{"formula": "missing O atom near the interface of amorphous HfO2 with amorphous SiO2", "case": "1.4 Å into the amorphous SiO2 from interface 2, total charge +1, reaction: H in the O vacancy → the vacancy + H on a nearby anion", "xc": "r2SCAN + transition-state theory with a kT/h prefactor", "remark": "one path at one site in one model; an end point may not be fully relaxed; may include a change elsewhere in the stack; more than one step, with one saddle converged; not checked against measurements", "log10 of the reverse-reaction rate per second with zero-point vibrational energy correction, 125 °C": -11.0, "log10 of the reverse-reaction rate per second with zero-point vibrational energy correction, 400 °C": -1.0}
{"formula": "Ge2O≡Si• center near the interface of HfO2/SiO2 with Si0.75Ge0.25(001) coherently strained to Si", "case": "0.4 Å into the Si0.75Ge0.25 from interface 4, the lower (001) face of Si0.75Ge0.25 against SiO2, total charge 0, reaction: Si• + HF → Si-F + H", "xc": "LC-ωPBE + transition-state theory with a kT/h prefactor", "remark": "one path at one site in one model; the released atom ends up bonded, not free; an end point may not be fully relaxed; more than one step, with one saddle converged; not checked against measurements", "log10 of the reverse-reaction rate per second with zero-point vibrational energy correction, 125 °C": -21.2, "log10 of the reverse-reaction rate per second with zero-point vibrational energy correction, 400 °C": -7.0}